Computed values

With HSE06, we obtain for RePbO₄Cl (Pmn2₁, orthorhombic) a computed band gap of 4.38 eV.